Computed values

amorphous In-Ga-O with In:Ga = 1:2, O atom (bonded to 2 In and 2 Ga at 1.84 to 2.38 Å), melt-quench model no. 8, without defects; r2SCAN with semicore states (remark: such values missed their lab check; a learned potential made the glass); NQCC C_Q for ¹⁷O 3.60 MHz
amorphous InGaZnO_x (In/Ga/Zn molar ratio 3/2/1), O atom (bonded to 1 In, 1 Ga and 1 Zn at 1.82 to 2.05 Å), melt-quench model no. 6, without defects; r2SCAN with semicore states (remark: such values missed their lab check; a learned potential made the glass); NQCC C_Q for ¹⁷O 3.20 MHz
InGaZnO4 quenched into the amorphous state at 3 K ps⁻¹, O atom (bonded to 1 In and 2 Ga; 2.78 Å from the defect) at an O vacancy with one H 2.2 Å away (charge -1; as H on metal; the missing O was bonded to 1 In, 1 Ga and 2 Zn; the metals nearest to the vacant site are Ga at 1.7 Å, Zn at 1.8 Å, Zn at 2.3 Å, In at 2.4 Å and Zn at 2.9 Å); r2SCAN meta-GGA (remark: such values missed their lab check; a learned potential made the glass; metals trap two of the electrons, and in HSE06 such forms are almost never as stable as charge +1); NQCC C_Q for ¹⁷O 4.24 MHz; asymmetry ηQ of the quadrupole coupling tensor 0.25
amorphous In-Ga oxide (In:Ga = 2:1), O atom (bonded to 2 In and 1 Ga; 3.36 Å from the defect) at an O vacancy with one H 4.1 Å away (charge -1; as H on metal; the missing O was bonded to 1 In and 2 Ga; the metals nearest to the vacant site are In at 1.6 Å, In at 1.6 Å, In at 2.9 Å, In at 3.2 Å and Ga at 3.5 Å); HSE06 on r2SCAN geometries (remark: such values missed their lab check; a learned potential made the glass; metals trap two of the electrons, and in HSE06 such forms are almost never as stable as charge +1); NQCC C_Q for ¹⁷O 5.61 MHz
amorphous Ga-Zn-O with Ga:Zn = 1:1, O atom (bonded to 1 Ga and 3 Zn; 2.51 Å from the defect) at an O vacancy with one H 2.2 Å away (charge -1; as H on metal; the missing O was bonded to 2 Ga and 2 Zn; the metals nearest to the vacant site are Ga at 1.4 Å, Ga at 1.6 Å, Zn at 2.1 Å, Zn at 2.6 Å and Zn at 2.7 Å); HSE06 on r2SCAN geometries (remark: such values missed their lab check; a learned potential made the glass; metals trap two of the electrons); NQCC C_Q for ¹⁷O 2.95 MHz
amorphous In-Ga-O with In:Ga = 1:1, O atom (bonded to 3 In; 3.33 Å from the defect) at an O vacancy (charge 0; the missing O was bonded to 3 In and 1 Ga; nearest metals In at 1.7 Å, Ga at 1.8 Å, In at 2.2 Å, In at 2.6 Å and Ga at 3.0 Å); HSE06 on r2SCAN geometries (remark: such values missed their lab check; a learned potential made the glass); NQCC C_Q for ¹⁷O 5.52 MHz
non-crystalline Ga2O3, O atom (bonded to 3 Ga; 3.10 Å from the defect) at interstitial H (charge -1; as H on metal; nearest metals Ga at 1.5 Å, Ga at 2.4 Å, Ga at 3.1 Å, Ga at 3.2 Å and Ga at 3.3 Å); HSE06 on r2SCAN geometries (remark: such values missed their lab check; a learned potential made the glass; usually not the lowest form at this charge); NQCC C_Q for ¹⁷O 5.80 MHz
amorphous InGaZnO_x (In/Ga/Zn molar ratio 10/1/1), O atom (bonded to 3 In; 3.95 Å from the defect) at interstitial H (charge -1; as H on metal; nearest metals In at 1.9 Å, In at 2.0 Å, Zn at 2.5 Å, In at 3.0 Å and In at 3.6 Å); r2SCAN meta-GGA (remark: such values missed their lab check; a learned potential made the glass; usually not the lowest form at this charge); NQCC C_Q for ¹⁷O 4.92 MHz; asymmetry ηQ of the quadrupole coupling tensor 0.19
amorphous InGaZnO_x (In/Ga/Zn molar ratio 5/1/6), O atom (bonded to 1 In, 1 Ga and 2 Zn; 3.53 Å from the defect) at an O vacancy (charge +2; the missing O was bonded to 2 In and 2 Zn; nearest metals Zn at 2.2 Å, In at 2.2 Å, Zn at 2.6 Å, In at 2.6 Å and Ga at 3.3 Å); LAK on r2SCAN geometries (remark: such values missed their lab check; a learned potential made the glass); NQCC C_Q for ¹⁷O -2.02 MHz
amorphous InGaZnO_x (In/Ga/Zn molar ratio 2/1/3), O atom (bonded to 3 In and 1 Ga; 3.93 Å from the defect) at interstitial H (charge -1; as a hydroxyl; nearest metals Zn at 2.4 Å, Ga at 2.4 Å, Zn at 2.4 Å, Zn at 2.7 Å and Ga at 3.1 Å); LAK on r2SCAN geometries (remark: such values missed their lab check; a learned potential made the glass; it may ionize in a larger cell; metals trap two of the electrons, and in HSE06 such forms are almost never as stable as charge +1); NQCC C_Q for ¹⁷O -1.86 MHz
amorphous InGaZnO_x (In/Ga/Zn molar ratio 3/1/2), O atom (bonded to 2 In and 1 Ga; 2.56 Å from the defect) at an O vacancy holding two H (charge +2; as one H on metal and a hydroxyl; the missing O was bonded to 4 In; nearest metals In at 2.1 Å, In at 2.3 Å, In at 2.3 Å, In at 2.6 Å and Ga at 3.5 Å); r2SCAN meta-GGA (remark: such values missed their lab check; a learned potential made the glass); NQCC C_Q for ¹⁷O 5.26 MHz; asymmetry ηQ of the quadrupole coupling tensor 0.47
amorphous In-Ga-Zn oxide (In:Ga:Zn = 1:2:1), O atom (bonded to 1 Ga and 2 Zn at 1.84 to 1.92 Å), defect-free, quenched sample 8; r2SCAN with semicore states (remark: such values missed their lab check; a learned potential made the glass); NQCC C_Q for ¹⁷O 4.76 MHz
amorphous In-Zn-O with In:Zn = 2:1, O atom (bonded to 3 In and 1 Zn; 3.88 Å from the defect) at an O vacancy (charge +2; the missing O was bonded to 2 In and 1 Zn; nearest metals In at 2.1 Å, Zn at 2.4 Å, In at 3.0 Å, Zn at 3.0 Å and In at 3.2 Å); HSE06 on r2SCAN geometries (remark: such values missed their lab check; a learned potential made the glass; includes a lasting rearrangement of the glass); NQCC C_Q for ¹⁷O 1.95 MHz
amorphous In-Ga-O with In:Ga = 3:1, O atom (bonded to 4 In at 2.10 to 2.27 Å), melt-quench model no. 8, without defects; LAK on r2SCAN geometries (remark: such values missed their lab check; a learned potential made the glass); NQCC C_Q for ¹⁷O 1.92 MHz
amorphous In-Ga-O with In:Ga = 1:5, O atom (bonded to 3 Ga; 2.94 Å from the defect) at interstitial H (charge -1; as a hydroxyl; nearest metals Ga at 2.4 Å, Ga at 2.5 Å, Ga at 2.5 Å, Ga at 2.7 Å and Ga at 2.8 Å); r2SCAN meta-GGA (remark: such values missed their lab check; a learned potential made the glass; metals trap two of the electrons, and in HSE06 such forms are almost never as stable as charge +1); NQCC C_Q for ¹⁷O 5.23 MHz; asymmetry ηQ of the quadrupole coupling tensor 0.18
amorphous In-Zn-O with In:Zn = 1:5, O atom (bonded to 1 In and 3 Zn; 3.54 Å from the defect) at an O vacancy holding one H (charge +1; as H on metal; the missing O was bonded to 2 In and 2 Zn; nearest metals Zn at 2.0 Å, Zn at 2.0 Å, In at 2.2 Å, In at 2.9 Å and Zn at 3.2 Å); r2SCAN meta-GGA (remark: such values missed their lab check; a learned potential made the glass; the sign means little, as η is near 1); NQCC C_Q for ¹⁷O -2.27 MHz; asymmetry ηQ of the quadrupole coupling tensor 0.92